Simulation summary

At the r²SCAN+rVV10 level, InMgAgSe3 [#8] (temp. 300 K) shows a phonon frequency below which 50% of the heat is carried of 31 cm-1 and a phonon frequency below which 90% of the heat is carried of 89 cm-1.